First-principles data

Calculations on the reaction O-H* + ZnEt2 → O-ZnEt* + C2H6 (ZnEt2 = diethylzinc) at a full inhibitor layer of (dimethylamino)trimethylsilane (bound by SiMe3(NMe2) + H* → SiC3H9* + C2H7N; 2.5 per nm²) on amorphous HfO2 with 6.7 OH/nm² (1.19 nm² supercell) with ωB97M-V//r2SCAN+rVV10 (remark: not checked against measurements; one patch of a glass that a learned potential made) yield a transition-state energy (relative to the separated reactants) of -0.03 eV, an activation barrier (from the adsorbed state) of 0.66 eV, a shift of the transition-state energy by the inhibitor (inhibited less uninhibited surface, each at its best site) of 0.24 eV, a reaction energy (from the separated reactants to the adsorbed products) of -1.93 eV and a reaction energy (from the separated reactants to the separated products) of -1.67 eV.

With r2SCAN+rVV10, we obtain for HfCl4 adsorbed on a full inhibitor layer of benzoic acid (bound by PhCOOH → C7H5O2* + ½ H2; 2.0 per nm²), less one molecule per cell, on clean W(110) (1.48 nm² supercell) a shortest distance from the molecule's Cl to the surface's W of 2.56 Å, a shortest distance from the molecule's Hf to the surface's W of 2.54 Å, a height of the precursor's Hf above the undisturbed layer's top heavy atom of 0.1 Å and a net Bader charge of the adsorbed molecule of -0.84 e.